Q: What does PBEsol+DMFT give for a neutral chromium monovacancy in Cr₃Se₈ in R3̄, #148 (33-atom cell)?
A: The maximum dynamically screened moment of a d shell in the paramagnetic state is 3.205 μB and the largest instantaneous d-shell magnetic moment is 3.431 μB.

Task: estimate the DFT-r2SCAN result for thallium triiodide (TlI₃) in Pnma, #62.
Answer: cell volume per atom 41.8 Å^3/atom

Q: What does HSEsol give for CaZn(112̄0) in R3̄m, #166 (4.3 Å film) (remark: doubtful: it includes the strain energy of another functional's geometry)?
A: The γ_surf is 0.74 J/m2.

Task: estimate the DFT-PBEsol result for a neutral Ti vacancy (13-fold site) in Ti5Mo in P-1 (36-atom cell).
Answer: DOS within ~0.4 eV of EF 1.325 states/eV per atom

Q: What does DFT (LDA) give for Ti₃Se₄ in P6₃/m, #176?
A: The DOS within ~0.4 eV of EF is 0.616 states/eV per atom.

Task: estimate the vdW-DF-cx result for a boron-for-carbon substitution in MAX-phase Ti₂GaC (1 in 8).
Answer: DOS within ~0.4 eV of EF 0.415 states/eV per atom

Q: What does r2SCAN+rVV10 give for a neutral platinum monovacancy (site 1 of 4) in Pt₂Cu₃ in Pm, #6 (30-atom cell)?
A: The DOS within ~0.4 eV of EF is 0.508 states/eV per atom.

Q: What does DFT-r2SCAN give for ordered Ga₀.₆Al₀.₄As(100) in I4̄m2, #119 (8.0 Å film)?
A: The electron affinity χ is 4.01 eV.